First-principles data

At the HSE06 level, model 2 of the a-HfO2/a-SiO2 interface with a nearby oxygen vacancy (1.0 Å into the amorphous HfO2 from interface 1, total charge +1, reaction: H in the O vacancy → the vacancy + H on a nearby anion) (remark: one path at one site in one model; not checked against measurements) shows an activation barrier in the forward direction of 2.48 eV, a reverse energy barrier of 0.19 eV and an energy difference between final and initial states, E_f − Ei of 2.29 eV.
According to optB88-vdW//r2SCAN+rVV10, the reaction O-H* + HfCl4 → O-HfCl3* + HCl at a full inhibitor layer of acetylacetone (enol) (bound by Hacac + OH* → C5H7O2* + H2O; 3.3 per nm²) on amorphous HfO2 with 6.7×10¹⁴ OH/cm² (1.19 nm² supercell) (remark: not checked against measurements; one patch of a glass that a learned potential made) has an energy change of reaction from isolated reactants to adsorbed products of -0.49 eV and a ΔE_rxn (separated reactants → separated products) of 0.02 eV.
According to ωB97M-V//ωB97X-D3(BJ), the gas-phase dissociation WSCl3⁺ → WSCl2 + Cl⁺ (remark: not checked against measurements; a ground state's spin is unsure) has a dissociation energy at 0 K of 8.94 eV.
At the r2SCAN+rVV10 level, the reaction benzaldehyde → C7H6O* (in which its C bonds to the surface's N) on clean TiN(100) (1.16 nm² supercell) shows a dTS(C–N) of the bond formed in the reaction of 1.92 Å and a lower bound on the imaginary frequency of the transition state of 421 cm-1.